Computed values

Ni(CH$_2$CCH$_2$) adsorbed on Ni-terminated δ-Ni$_2$Si(100) (axes b < a < c) precovered with 8.6 SiCl per nm², 1.05 nm² cell by optB88-vdW//rev-vdW-DF2 (remark: the same calculation in rev-vdW-DF2 missed its lab check on clean surfaces; the layer has a lower arrangement that the search missed) → formation energy (against Ni(s), CH4(g) and H2(g)) 5.29 eV
Hf(CpH)Cp adsorbed on Hf/N-terminated HfN(100) by rev-vdW-DF2 (remark: this method missed its lab check) → formation energy (against Hf(s), CH4(g) and H2(g)) 9.21 eV
Cl on O's site in amorphous InGaZnO4 of low density (5.53 g/cm³), at an O site originally bonded to In at 2.14 Å, In at 2.18 Å, In at 2.25 Å, In at 2.26 Å, Fermi level at the conduction band minimum, against ½Cl2 and ½O2 by DFT (r2SCAN) (remark: a learned potential made the glass; not checked against measurements; one site in one model) → formation energy (charge +1) 0.28 eV
interstitial F in amorphous In-Ga-Zn oxide (In:Ga:Zn = 1:1:2), at a site where it rests at charge -1 as a fluoride ion, with F bonded to Ga at 1.91 Å, In at 2.22 Å, Fermi level at the conduction band minimum, against ½F2 by DD-PBE0 (remark: a learned potential made the glass; not checked against measurements; one site in one model; includes a lasting rearrangement of the glass) → formation energy (charge -1) -3.68 eV
Ga-site vacancy close to the interface of SiO$_2$ on the polar GaN faces, 3.3 Å into the GaN from interface 1, the Ga face, (0001), of GaN against SiO2, at a site bonded to 4 N, Fermi level at the VBM of GaN, against α-Ga by HISS (remark: one site in one model; the defect moves or rebonds away from this site; not converged with the cell's size; a hybrid's energy for a metal is a doubtful reference; not checked against measurements) → formation energy (charge +4) 4.43 eV
adsorbed AlH(acac) on the platinum (111) surface, acac: acetylacetonate by RPBE//rev-vdW-DF2 (remark: the same calculation in rev-vdW-DF2 missed its lab check; a pose with a barely broken bond is lower; some starts fell apart, so it may be short-lived) → formation energy (against Al(s), CH4(g), H2O(g) and H2(g)) 4.34 eV
NH$_2$ on CO-precovered Rh(111) (9.9 CO/nm²), 1.01 nm² cell by optB88-vdW//rev-vdW-DF2 (remark: the same calculation in rev-vdW-DF2 missed its lab check on clean surfaces) → formation energy (against NH3(g) and H2(g)) -0.18 eV, change in adsorption energy from the clean surface (positive if weaker) 0.31 eV
Ru(acac)(CO) adsorbed on Al/Ru-terminated RuAl(110), acac: acetylacetonate by rev-vdW-DF2 (remark: this method missed its lab check) → formation energy (against Ru(s), CH4(g), H2O(g) and H2(g)) 5.46 eV
oxygen interstitial (O_i) in a-In-Ga-Zn-O with In:Ga:Zn = 4:1:1, mean over sites, Fermi level at the conduction band minimum, against ½O2 by hybrid DFT (HSE06) (remark: a learned potential made the glass; not checked against measurements, and a related check on crystals missed) → formation energy (charge -2) -0.74 eV
HCO on C$_2$H$_5$-precovered Ru(0001) (4.9 C$_2$H$_5$/nm²), 1.02 nm² cell by optB88-vdW//rev-vdW-DF2 (remark: the same calculation in rev-vdW-DF2 missed its lab check on clean surfaces; the layer has a lower arrangement that the search missed; the search may have missed a lower arrangement of the layer) → formation energy (against CH4(g), H2O(g) and H2(g)) 1.21 eV
atomic H adsorbed on Al-terminated θ-CuAl2(001) precovered with 3.8 (Cp) per nm², 1.83 nm² cell by rev-vdW-DF2 (remark: this method missed its lab check on clean surfaces; the surface itself rearranges; the search may have missed a lower arrangement of the layer) → formation energy (against H2(g)) -0.23 eV
O vacancy near the interface of SiO$_2$ on strain-relaxed Si$_{0.25}$Ge$_{0.75}$(001), 0.0 Å into the amorphous SiO2 from interface 1, at a site bonded to 2 Si, Fermi level at the VBM of Si0.25Ge0.75, against O2 molecules by HISS (remark: one site in one model; not checked against measurements) → formation energy (charge 0) 4.94 eV, formation energy (charge -1) 8.63 eV, formation energy (charge -2) 10.08 eV